Crystal, Case, Functional, Remark, Electron affinity χ [eV]
SnO2, 2D sheet, SCAN, -, 5.41
SnPtS4, "2D sheet, in-plane εxx = εyy = +1.2%", HSE06@PBE, -, 4.59
CdSb2SnS6, sheet, r²SCAN, -, 4.71
MoSeTe, 2D sheet, HSEsol, doubtful, 3.47
As4P3Br3, "2D sheet, uniaxial strain of +1.2% parallel to the shortest primitive vector", GGA-PBE, doubtful, 4.61
As4S3Se3, 2D sheet, GGA-PBE, -, 4.81
HfSSe, 2D sheet, r²SCAN, doubtful, 4.91
HfSn2Se6, "sheet, -0.75% biaxial strain in its plane", revPBE, -, 5.19
SnO, sheet, GGA-PBEsol, -, 3.01
Bi5SbS9, "2D sheet, in-plane εxx = εyy = +2%", GGA-PBEsol, -, 5.52
MoS2, "sheet, +2% uniaxial strain along a shortest lattice vector", DFT-LDA, -, 4.69
SnZnTe2, "sheet, -1.5% biaxial strain in its plane", HSE06@PBE, doubtful, 4.38
Si2AsP, "2D sheet, in-plane εxx = εyy = +2%", GGA-PBE, doubtful, 3.99
WSSe, "sheet, -2.4% biaxial strain in its plane", r²SCAN, doubtful, 3.98
CdCl2, "sheet, +1.6% biaxial strain in its plane", GGA-PBEsol, -, 4.04
Bi4SeTe5, 2D sheet, PBE+D3(BJ), -, 4.48
WS2, "2D sheet, in-plane εxx = εyy = +2.4%", GGA-PBEsol, -, 4.22
BiSbSeTe2, sheet, DFT-LDA, doubtful, 4.77
SnPt2S2Te3Se, 2D sheet, vdW-DF-cx, doubtful, 4.25
PbO, "2D sheet, uniaxial strain of +2% parallel to the shortest primitive vector", GGA-PBEsol, -, 2.25
Mg2SnBr6, "2D sheet, in-plane εxx = εyy = +1.5%", DFT-LDA, -, 3.94
NbWReS6, 2D sheet, r²SCAN, -, 4.53
HfZrS4, 2D sheet, DFT-LDA, -, 5.52
Bi4S3Te3, "2D sheet, in-plane εxx = εyy = +0.8%", HSE, -, 4.95
GeTaVS6, 2D sheet, GGA-PBEsol, -, 5.38
HfSe2, sheet, HSE, -, 4.77
SnS2, 2D sheet, r²SCAN, -, 5.15
Au2SO4, sheet, r2SCAN+SOC, -, 3.87
Ga6TeS2Se3, 2D sheet, r²SCAN, doubtful, 3.58
CrGeTe3, 2D sheet, r²SCAN, -, 4.54
ZrSSe, "2D sheet, with the lattice vectors of SnSSe", HSE06@PBE, doubtful, 4.66
GeSe, "2D sheet, uniaxial strain of +0.75% parallel to the shortest primitive vector", DFT-LDA, -, 3.58